Calculated properties

formula  symmetry  case  theory  remark  conduction-band effective mass [m_e]
C8H9NOS  P-1, No. 2  at 1.5 GPa  HISS  doubtful  3.19
C6N4  P21/c, No. 14  -  rev-vdW-DF2  -  1.46
ordered In0.25Sc0.25Al0.5N  P3m1, No. 156  -  LDA  -  0.29
VNbAl2O8  Pmma, No. 51  +2.4% biaxial strain in the (001) plane  r²SCAN  doubtful  4.32
CaPS3  R-3, No. 148  -  r2SCAN+D3(BJ)  -  0.92
NaO  Cmce, No. 64  -  PBEsol  -  0.94
ordered SrZr0.5Ti0.5O3  Fm-3m, No. 225  -  LDA+U  -  0.56
GeSc2Te4  I-4, No. 82  -  r²SCAN  -  0.77
Bi2Se3O10  C2/c, No. 15  -  r²SCAN  -  1.28
HfTeHI  R3m, No. 160  +4.5% shear strain between [1-100] and [0001]  HSE06+D3  -  0.48
MnZnF6  P312, No. 149  -  PBEsol  -  1.94
Ag2Bi2ZrO4Se2  I4/mmm  +1.5% biaxial strain in the (001) plane, other dimensions held  r²SCAN  -  0.22
Pd2Ca2TeSeO12  C2, No. 5  -  HSE03  -  2.64
ordered Hf0.25Ti1.75N2O  Imm2, No. 44  -  mTASK  doubtful  0.33
Au2AgK2FrAs2  C2/m, No. 12  -  r²SCAN  -  0.24
ZnBa2O3  Immm, No. 71  -  GLLB-SC  -  0.50
ordered TaPtAl0.5In0.5  P-4m2, No. 115  -  MS1  -  0.19
PtZnC4N4  P42/mcm  at 3 GPa  PBEsol  -  1.74
SeO2  P212121, No. 19  -  rev-vdW-DF2  -  0.85
ordered CuAl0.5Ga0.5S0.5Se1.5  P1, No. 1  -  PBEsol  -  0.10
PbHgS2  P-4m2, No. 115  -  LDA  -  0.26
InScMgSiO6  R3, No. 146  -  HSE12s  -  0.43
Be4RbP3  R-3m, No. 166  -  PBEsol  -  0.34
NiTa2Cl12  P-1  -3.6% uniaxial strain along [100]  HSE06  doubtful  2.96